With transition-state theory on r2SCAN+rVV10, we obtain for the reaction Hf(NMe2)4 → Hf(NMe2)3* + NMe2* (Hf(NMe2)4 = tetrakis(dimethylamido)hafnium) at a full inhibitor layer of butanethiol (bound by BuSH → C4H9* + S* + ½ H2; 2.7 per nm²) on bare W(110) (1.48 nm² cell, gas at 10 Pa) (remark: not checked against measurements; the inhibitors move aside, over an unknown barrier; with estimated vibrations) a log10 A (s⁻¹), reaction from the adsorbed state, 250 °C of 8.2 and a log10 of the first-order rate constant for reaction of the adsorbed species, in s⁻¹, at 250 °C of -8.0.
With transition-state theory on r2SCAN+rVV10, we obtain for the reaction Hacac → C5H7O2* + H* (by C-H scission; Hacac = acetylacetone (enol)) on disordered RuO2 layer on Ru(0001), with 3.8 OH per nm² (a model of ruthenium's native oxide) (1.57 nm² cell, gas at 10 Pa) (remark: this method missed its lab check on sticking probabilities; a structure isn't fully relaxed; its electronic state is in doubt; one patch of a glass that a learned potential made; the path was followed in a higher electronic state; with estimated vibrations) a log10 A (s⁻¹), reaction from the adsorbed state, 250 °C of 13.0 and a log10 of the first-order rate constant for reaction of the adsorbed species, in s⁻¹, at 250 °C of 3.4.
Calculations on the reaction Hf(NMe2)4 → Hf(NMe2)3* + NMe2* (Hf(NMe2)4 = tetrakis(dimethylamido)hafnium) at a full inhibitor layer of butanethiol (bound by BuSH + OH* → C4H9S* + H2O; 4.1 per nm²), less one molecule per cell, on amorphous MoO3 with 4.1 OH per nm² (a model of molybdenum's native oxide) (1.46 nm² cell, gas at 10 Pa) with transition-state theory on r2SCAN+rVV10 (remark: not checked against measurements; from a constrained structure, not a true saddle; one patch of a glass that a learned potential made; with estimated vibrations) yield a log10 A (s⁻¹), reaction from the adsorbed state, 250 °C of 9.9 and a log10 of the first-order rate constant for reaction of the adsorbed species, in s⁻¹, at 250 °C of 7.3.
Calculations on the reaction RuCpEt(CO)2 → Ru(C5H5)Et(CO)* + CO (RuCpEt(CO)2 = dicarbonyl(cyclopentadienyl)(ethyl)ruthenium) on methylated a-SiO2 representing SiOCH, with surface densities of 2.8 nm⁻² for Si-CH3 and 1.4 nm⁻² for OH (1.45 nm² surface unit cell, gas-phase pressure of 10 Pa) with transition-state theory on r2SCAN+rVV10 (remark: this method missed its lab check on sticking probabilities; one patch of a glass that a learned potential made; the slab may have a lower form; with estimated vibrations) yield a log10 A (s⁻¹), reaction from the adsorbed state, 250 °C of 12.8 and a log10 of the first-order rate constant for reaction of the adsorbed species, in s⁻¹, at 250 °C of -7.0.
Calculations on the reaction Mo(NtBu)2(NMe2)2 → Mo(NtBu)2(NMe2)* + NMe2* (Mo(NtBu)2(NMe2)2 = bis(tert-butylimido)bis(dimethylamido)molybdenum) at a full inhibitor layer of trimethoxy(propyl)silane (bound by Si(nPr)(OMe)3 → SiC5H13O2* + CH2O* + ½ H2; 2.0 per nm²), less one molecule per cell, on clean molybdenum (110) surface (1.54 nm² surface unit cell, gas-phase pressure of 10 Pa) with transition-state theory on r2SCAN+rVV10 (remark: not checked against measurements; from a constrained structure, not a true saddle; the inhibitors move aside, over an unknown barrier; the top may be a constrained point on the way into the layer; with estimated vibrations) yield a log10 A (s⁻¹), reaction from the adsorbed state, 250 °C of 9.9 and a log10 of the first-order rate constant for reaction of the adsorbed species, in s⁻¹, at 250 °C of -8.9.
Calculations on the reaction RuO4 → RuO4* (in which the surface's Si-N bond parts) at a full inhibitor layer of octylphosphonic acid (bound by OctPO3H2 + NH2* → PC8H18O3* + NH3; 4.3 per nm²), less one molecule per cell, on amorphous Si3N4 film surface with NH2 and NH site densities of 4.3 and 4.3 nm⁻², respectively (1.16 nm² surface unit cell, gas-phase pressure of 10 Pa) with transition-state theory on r2SCAN+rVV10 (remark: not checked against measurements; a structure isn't fully relaxed; from a constrained structure, not a true saddle; its edge-sharing tetrahedra may be unusually reactive; its electronic state is in doubt; one patch of a glass that a learned potential made; other bonds change too; the reference layer relaxed to a lower form; the slab has a lower form; with estimated vibrations) yield a log10 A (s⁻¹), reaction from the adsorbed state, 250 °C of 12.3 and a log10 of the first-order rate constant for reaction of the adsorbed species, in s⁻¹, at 250 °C of -41.0.
Calculations on the reaction ethanedithiol → C2H5S2* + H* (by C-H scission; ethanedithiol = 1,2-ethanedithiol) on clean ruthenium (0001) surface (1.01 nm² surface unit cell, gas-phase pressure of 10 Pa) with transition-state theory on r2SCAN+rVV10 (remark: this method missed its lab check on sticking probabilities; with estimated vibrations) yield a log10 A (s⁻¹), reaction from the adsorbed state, 250 °C of 12.9 and a log10 of the first-order rate constant for reaction of the adsorbed species, in s⁻¹, at 250 °C of 8.7.
With transition-state theory on r2SCAN+rVV10, we obtain for the reaction O-H* + Ru(tmm)(CO)3 → O-Ru(CO)3(tmm·H)* (Ru(tmm)(CO)3 = tricarbonyl(trimethylenemethane)ruthenium) at a full inhibitor layer of aniline (bound by aniline + OH* → C6H6N* + H2O; 4.5 per nm²), less one molecule per cell, on amorphous Al2O3 with 7.2 OH/nm² (1.11 nm² surface unit cell, gas-phase pressure of 10 Pa) (remark: not checked against measurements; a surface atom is drawn up, over an unknown barrier; from a constrained structure, not a true saddle; one patch of a glass that a learned potential made; the slab has a lower form; with estimated vibrations) a log10 A (s⁻¹), reaction from the adsorbed state, 250 °C of 12.0 and a log10 of the first-order rate constant for reaction of the adsorbed species, in s⁻¹, at 250 °C of -23.2.
With transition-state theory on r2SCAN+rVV10, we obtain for the reaction O-[C4H12NSi]* + Ti(NMe2)4 → O-Ti(NMe2)3* + [C4H12NSi]NMe2* (Ti(NMe2)4 = tetrakis(dimethylamido)titanium) at a full inhibitor layer of bis(dimethylamino)dimethylsilane (bound by SiMe2(NMe2)2 + H* → SiC4H12N* + C2H7N; 2.0 per nm²) on amorphous TiO2 with 4.1 OH per nm² (1.46 nm² cell, gas at 10 Pa) (remark: not checked against measurements; from a constrained structure, not a true saddle; one patch of a glass that a learned potential made; the true top may be higher; with estimated vibrations) a log10 A (s⁻¹), reaction from the adsorbed state, 250 °C of 8.9 and a log10 of the first-order rate constant for reaction of the adsorbed species, in s⁻¹, at 250 °C of -3.7.
With transition-state theory on r2SCAN+rVV10, we obtain for the reaction [C2H5O]* + HfCl4 → Cl* + [C2H5O]HfCl3 at a full inhibitor layer of ethanol (bound by EtOH → C2H5O* + ½ H2; 6.7 per nm²) on clean TiN(100) (1.78 nm² surface unit cell, gas-phase pressure of 10 Pa) (remark: not checked against measurements; from a constrained structure, not a true saddle; the constraint may raise the top; with estimated vibrations) a log10 A (s⁻¹), reaction from the adsorbed state, 250 °C of 12.7 and a log10 of the first-order rate constant for reaction of the adsorbed species, in s⁻¹, at 250 °C of -2.9.
With transition-state theory on r2SCAN+rVV10, we obtain for the reaction Mo(NtBu)2(NMe2)2 → Mo(NtBu)(NMe2)2* + NtBu* (Mo(NtBu)2(NMe2)2 = bis(tert-butylimido)bis(dimethylamido)molybdenum) on clean copper (111) surface (1.48 nm² surface unit cell, gas-phase pressure of 10 Pa) (remark: this method missed its lab check on sticking probabilities; with estimated vibrations) a log10 A (s⁻¹), reaction from the adsorbed state, 250 °C of 13.8 and a log10 of the first-order rate constant for reaction of the adsorbed species, in s⁻¹, at 250 °C of 2.9.
With transition-state theory on r2SCAN+rVV10, we obtain for the reaction Ru(tmm)(CO)3 → Ru(tmm)(CO)2* + CO (Ru(tmm)(CO)3 = tricarbonyl(trimethylenemethane)ruthenium) at a full inhibitor layer of butylphosphonic acid (bound by BuPO3H2 + OH* → PC4H10O3* + H2O; 3.3 per nm²) on amorphous HfO2 with 6.7 OH per nm² (1.19 nm² cell, gas at 10 Pa) (remark: not checked against measurements; a higher saddle may lie on the way; an unconfirmed saddle; an upper limit; one patch of a glass that a learned potential made; with estimated vibrations) a log10 A (s⁻¹), reaction from the adsorbed state, 250 °C of 13.2 and a log10 of the first-order rate constant for reaction of the adsorbed species, in s⁻¹, at 250 °C of -18.4.
Calculations on the reaction [C5H7O2]* + Ru(tmm)(CO)3 → [C5H7O2]Ru(tmm)(CO)2* + CO (Ru(tmm)(CO)3 = tricarbonyl(trimethylenemethane)ruthenium) at a full inhibitor layer of acetylacetone (enol) (bound by Hacac + OH* → C5H7O2* + H2O; 3.1 per nm²), less one molecule per cell, on amorphous Ta2O5 with 4.7 OH per nm² (1.27 nm² cell, gas at 10 Pa) with transition-state theory on r2SCAN+rVV10 (remark: not checked against measurements; one patch of a glass that a learned potential made; the slab has a lower form; with estimated vibrations) yield a log10 A (s⁻¹), reaction from the adsorbed state, 250 °C of 13.9 and a log10 of the first-order rate constant for reaction of the adsorbed species, in s⁻¹, at 250 °C of -3.4.
Calculations on the reaction [C4H7O]* + Hf(NMe2)4 → NMe2* + [C4H7O]Hf(NMe2)3* (Hf(NMe2)4 = tetrakis(dimethylamido)hafnium) at a full inhibitor layer of butanal (bound by butanal → C4H7O* + H*; 3.8 per nm²) on bare C54-TiSi2(001) (1.57 nm² cell, gas at 10 Pa) with transition-state theory on r2SCAN+rVV10 (remark: not checked against measurements; from a constrained structure, not a true saddle; the slab has a lower form; with estimated vibrations) yield a log10 A (s⁻¹), reaction from the adsorbed state, 250 °C of 8.1 and a log10 of the first-order rate constant for reaction of the adsorbed species, in s⁻¹, at 250 °C of -7.2.